{"formula": "Sr2CuP2O8", "sg": "C2/m", "xc": "PBEsol", "remark": "not the ground state", "cell volume per atom [Å^3/atom]": 14.1}
{"formula": "Ba4La4SbAs3", "sg": "Amm2", "xc": "PET-OMat-S (machine-learned potential)", "formation energy from the elements [eV per atom]": -0.90}
{"formula": "Al4Ni3Co3Ta2", "sg": "#139", "xc": "PBEsol", "cell volume per atom [Å^3/atom]": 12.2}
{"formula": "(10-10)-oriented Sc3O surface", "sg": "#167", "case": "8.1-Å-thick slab", "xc": "SG4", "D(E) averaged from about 0.2 eV below to about 0.2 eV above E_F [states/eV per atom]": 1.248}